When the reaction [C4H9S]* + SiH3(NiPr2) → NiPr2* + [C4H9S]SiH3 (SiH3(NiPr2) = (diisopropylamino)silane) at a full inhibitor layer of butanethiol (bound by BuSH → C4H9S* + ½ H2; 5.9 per nm²) on bare Mo(110) (1.54 nm² cell, gas at 10 Pa) is calculated with transition-state theory on optB88-vdW//r2SCAN+rVV10 (remark: not checked against measurements; from a constrained structure, not a true saddle; the final products' energy is unknown; with estimated vibrations), the log10 of the site-normalized net reaction rate in s⁻¹ at 150 °C, with competing channels neglected is -90.6, the log10 of the site-normalized net reaction rate in s⁻¹ at 250 °C, with competing channels neglected is -73.6 and the log10 of the site-normalized net reaction rate in s⁻¹ at 350 °C, with competing channels neglected is -62.0.
We ran DD-PBE0 on HSE06 geometries on Mg on Ti's site in rutile TiO2 (space group P42/mnm) (charge -1, spin 1/2, about Cs symmetry, nucleus: O with 1 Mg at 2.08 Å and 2 Ti at 2.08 to 2.10 Å, with the most spin) (remark: this charge is never the stable one) and found that its ¹⁷O hyperfine coupling (A$_{xx}$ + A$_{yy}$ + A$_{zz}$)/3 is -39.1 MHz, its anisotropic ¹⁷O hyperfine coupling constant b (A∥ = a + 2b) is -123 MHz, its eQV_zz/h at the ¹⁷O nucleus is -13.8 MHz and its ∫(ρ↑ − ρ↓) dV over the atom's Voronoi cell is 0.832 electrons.